Formula	Symmetry	System	Theory	Remark	Result
dissociation of SiIN(C(CH3)(NCH3))(CH3)* into Me-amd* and SiI* on the Ni-terminated δ-Ni2Si(100) surface (axes b < a < c)	-	Me-amd: N,N'-dimethylacetamidinate	harmonic transition-state theory on r2SCAN+rVV10//rev-vdW-DF2	the same calculation in rev-vdW-DF2 missed its lab check on barriers; an adsorbate has partly split	200 °C forward rate constant, log10(k/s⁻¹) 4.4; 300 °C forward rate constant, log10(k/s⁻¹) 5.8; 400 °C forward rate constant, log10(k/s⁻¹) 6.8
gas-phase dissociative electron attachment e⁻ + Si(O)Me2 → Si(O)Me + CH3⁻	-	-	r2SCAN-D4//ωB97X-D3(BJ)	not checked against measurements	thermodynamic threshold energy at 0 K 3.47 eV
cubic thallium (Tl)	Fm-3m	structure optimized with r2SCAN	LAK + Boltzmann transport with a constant mean free path	the same calculation in r2SCAN missed its lab check; the lattice has imaginary phonons at 295 K in one or more functionals	295 K Hall concentration (unsigned, from the mean Hall coefficient) 7.76 ×10²² cm⁻³; carrier Hall mobility normalised to a mean free path of 1 nm at 295 K 1.00 cm²/Vs
gaseous Ru(O)H2	-	name: dihydridooxoruthenium	CCSD(T)//ωB97X-D3(BJ)	not checked against measurements	adiabatic IP (cation undergoes rearrangement) 8.12 eV; vertical first electron affinity 1.26 eV; electron affinity (adiabatic) 1.72 eV; vertical photodetachment energy of the anion 2.10 eV
4H-silicon carbide	P6_3mc	hafnium-on-carbon substitution, 4H polytype, hexagonal C site, charge state +2, Hf relaxed off-center, resembling a vacancy-interstitial pair, free-carrier scattering neglected, defect concentration 1×10²⁰ cm⁻³, directionally averaged	HSE06 (partly with r2SCAN force constants) + T-matrix and Boltzmann transport	the same calculation in r2SCAN missed its lab check on dopants that give free carriers; from a small supercell, whose images affect the defect strongly	LTC at 300 K with the defect modelled solely by its mass difference ΔM 140 W/(m·K)
CsCl-type IrAl(110) under a thin melt-quenched TiN layer	-	layer of 43 atoms per nm², mean of 2 samples, 101 Å² surface cell	PBEsol + spin-orbit coupling + Boltzmann transport	the same calculation in r2SCAN missed its lab check on pure metals; a learned potential made the layer; so thin a layer can crystallize, which makes the result depend on the cell; a wider cell would probably scatter more	degree of diffuse electron scattering, 1 - p (0 when purely specular) 0.365; ⟨Δρ·d⟩ per surface, average over current directions, thick film 15.84 μΩ cm nm; surface-scattering contribution to the resistivity–thickness product per surface, thick-film limit, current along [001] 9.05 μΩ cm nm; surface-scattering contribution to the resistivity–thickness product per surface, thick-film limit, current along [1-10] 22.44 μΩ cm nm
polar orthorhombic (space group No. 29) HfO2 co-substituted with Al (3.12% of cation sites) and Gd (3.12% of cation sites) plus compensating O-site vacancies (1.56% of O sites)	-	unstressed, one Hf30AlGdO63 SQS, uniform polarization inversion, SA-type oxygen displacement across the cation planes, Pbcm structure on the path	r2SCAN+rVV10	this method missed its lab check; real films switch at far lower fields	Ec,int from the path's maximum slope, forward direction 15.5 MV/cm; intrinsic Ec from the steepest slope of the path (backward) 15.2 MV/cm
Hf0.5Zr0.5O2:Ca (9.38 cat%) in the monoclinic P21/c phase with compensating V_O on 4.69% of sites	-	cell and ions relaxed to zero stress, single Zr15Hf14Ca3O61 SQS cell	DFT (LDA)	not checked against measurements	minimum pseudocubic lattice parameter 5.113 Å; intermediate axis length of the pseudocubic unit cell 5.142 Å; long-axis lattice parameter of the pseudocubic cell 5.258 Å
bare NiAl(110) surface	-	surface Al atom (bonded to 6 Ni and 2 Al, and to N of the adsorbate; 0.2 Å above the adsorbate-free surface's top heavy atom) beside intact adsorbed HNMe2, at a coverage of 1.08/nm²	r2SCAN ΔSCF on r2SCAN+rVV10 geometries	its lab check passed, but had no case like this	Al 2p3/2 core-level shift with respect to the substrate line 0.30 eV; Al 2p3/2 initial-state shift vs. the substrate line 0.42 eV; Al 2p3/2 core-level shift from the substrate line (final-state part only) -0.12 eV
gas-phase reaction Zn(OH)2 → Zn(OH) + OH	-	-	a collision-limit estimate on CCSD(T)//PBE0-D3(BJ)	not checked against measurements	log10 of the upper-bound first-order rate constant (s⁻¹) in the high-pressure limit at 200 °C -28.9; log10 of the upper-bound first-order rate constant (s⁻¹) in the high-pressure limit at 300 °C -20.9; log10 of the upper-bound first-order rate constant (s⁻¹) in the high-pressure limit at 400 °C -15.2
orthorhombic HZO (HfZrO4)	Cmmm	silicon-on-zirconium substitution	DFT-HSE06	the host's gap may be too narrow	(4+/0) defect level above the top of the valence band 0.74 eV; (4+/0) defect level below the bottom of the conduction band 4.58 eV
amorphous Al2O3 with 7.2 OH per nm²	-	B atom (in B2H6; bonded to 3 H, and to O of the surface) of reacted B2H6 (rearranged), coverage 0.90 per nm²	r2SCAN ΔSCF on r2SCAN+rVV10 geometries	its lab check passed, but had no case like this; one small patch, and a learned potential made the glass; the surface is metastable, as it has a lower form; other products may be lower	B 1s binding energy (referenced to the vacuum level of the adsorbate-free surface, calibrated to one measured line) 195.52 eV
gas-phase reaction Sc(tfac)3 → Sc(tfac)2 + tfac	-	tfac: trifluoroacetylacetonato	a collision-limit estimate on ωB97M-V//PBE0-D3(BJ)	not checked against measurements; the functionals disagree widely	log10 of the upper-bound first-order rate constant (s⁻¹) in the high-pressure limit at 200 °C -33.1; log10 of the upper-bound first-order rate constant (s⁻¹) in the high-pressure limit at 300 °C -23.6; log10 of the upper-bound first-order rate constant (s⁻¹) in the high-pressure limit at 400 °C -16.9
bare Ru(0001) surface	-	surface Ru atom (bonded to 9 Ru, and to Sn of the adsorbate; level with the adsorbate-free surface's top heavy atom; one of 2 alike) beside reacted SnCl4 (split into Sn (on Ru) and 4 × Cl (on Ru)), at a coverage of 0.99/nm²	r2SCAN on r2SCAN+rVV10 geometries	other products may be lower	Bader effective charge of ruthenium in the ground state -0.16 e; Bader charge on core-ionised Ru, counting the hole's positive charge -0.43 e; max–min spread in initial-state Ru 3d5/2 chemical shifts among like atoms 0.11 eV
orthorhombic barium monogermanide (BaGe)	Cmcm	r2SCAN-relaxed structure, c < a < b	LAK + Boltzmann transport with a constant relaxation time	the same calculation in r2SCAN missed its lab check on Hall coefficients for a constant mean free path; the mean Hall coefficient's sign depends on the scattering that is assumed; so anisotropic that a polycrystal's value can lie far from the mean	weak-field ordinary Hall coefficient at 295 K with the magnetic field along the a axis -2.58 ×10⁻¹⁰ m³/C; initial slope dρ_H/dB of the ordinary Hall resistivity for B ∥ b at 295 K (negative if electron-like) 86.9 ×10⁻¹⁰ m³/C; low-field ordinary Hall coeff. (295 K, B ∥ c, n-type negative) -19.6 ×10⁻¹⁰ m³/C; ordinary Hall effect (OHE) coefficient averaged over orientations at 295 K (weak field, negative for electrons) 21.6 ×10⁻¹⁰ m³/C
dissociative (e,2e) ionization of gas-phase YO(OH) to OH⁺ and neutral YO	-	-	r2SCAN-D4//ωB97X-D3(BJ)	not checked against measurements	thermodynamic threshold energy at 0 K 17.54 eV
fcc Rh(210) with a flat, clean surface	-	primitive surface cell	r2SCAN + Boltzmann transport	this method missed its lab check	degree of diffuse electron scattering, 1 - p (0 when purely specular) 0.884; ⟨Δρ·d⟩ per surface, average over current directions, thick film 5.56 μΩ cm nm; surface-scattering contribution to the resistivity–thickness product per surface, thick-film limit, current along [001] 6.03 μΩ cm nm; surface-scattering contribution to the resistivity–thickness product per surface, thick-film limit, current along [1-20] 5.09 μΩ cm nm; diffuse scattering fraction 1 - p before relaxation (0 for specular scattering) 0.886; thickness-normalised excess resistivity Δρ·d for one surface of a thick film, 100% diffuse scattering 6.30 μΩ cm nm
Ti(CH3NCH2)/C54-TiSi2(131) (Si/Ti-terminated, axis convention a < b < c)	-	-	rev-vdW-DF2	-	smallest bond length between Ti of the adsorbate and Si of the surface 2.38 Å; shortest bond from adsorbate Ti to surface Ti 2.93 Å; smallest bond length between N of the adsorbate and Ti of the surface 2.08 Å; Ti–C bond length in the adsorbate 2.12 Å; maximum C-H bond length within the adsorbate 1.11 Å; Ti–N bond length in the adsorbate 2.11 Å
polar o-ZrO2 with 25% of the cations replaced by Ti	-	zero stress, single Zr24Ti8O64 SQS, single domain, axis 1 ∥ long axis, axis 3 ∥ P (fluorite reference)	DFT-PBEsol	not checked against measurements; functionals disagree widely	effective piezoelectric coefficient d33,f of a clamped film along c -8.23 pm/V
gas-phase dissociative electron attachment e⁻ + Ge(SiMe3)Cl3 → GeCl3 + SiMe3⁻	-	-	ωB97M-V//ωB97X-D3(BJ)	not checked against measurements	thermodynamic threshold energy at 0 K 2.53 eV
pair of neutral Al and Rb atoms in vacuum	-	lowest electronic state found, head-on collision, vs. center-of-mass energy	scalar-relativistic r2SCAN	not checked against measurements	r_min(E = 1000 eV) 0.501 Å; r_min(E = 3000 eV) 0.3267 Å
HfSiO4	I41/amd	B on Si's site, charge -1	DFT-r2SCAN	such values missed their lab check	initial-state O 1s core-level shift (CLS) in binding energy vs. pristine bulk, mean over 4 atoms 1.5 Å from the defect centre -0.83 eV; initial-state O 1s core-level shift (CLS) in binding energy vs. pristine bulk, mean over 4 atoms 3.3 Å from the defect centre -0.32 eV; O 1s binding energy shift relative to defect-free bulk in the initial-state approximation (single atom 3.5 Å from the defect centre) -0.25 eV; initial-state O 1s core-level shift (CLS) in binding energy vs. pristine bulk, mean over 2 atoms 5.0 Å from the defect centre -0.42 eV
pair of neutral He and Sb atoms in vacuum	-	ΔE = E_pair − ΣE_atom, lowest electronic state identified	scalar-relativistic LDA	not checked against measurements	interatomic potential at 0.1 Å 6845.9 eV; interatomic potential at 0.125 Å 4728.0 eV; interatomic potential at 0.15 Å 3448.1 eV; interatomic potential at 0.2 Å 2055.4 eV; interatomic potential at 0.25 Å 1329.2 eV; interatomic potential at 0.3 Å 890.5 eV
•Ga≡N3 defect near the Al2O3/Al0.25Ga0.75N(0001) interface	-	0.8 Å from the Al2O3/Ga-face Al0.25Ga0.75N(0001) interface (interface 1), on the Al0.25Ga0.75N side	DFT-HSE06	one site in one model; this method missed its lab check	one third of the trace of the 69Ga hyperfine tensor A, atom with the most spin, charge state 0 2879.3 MHz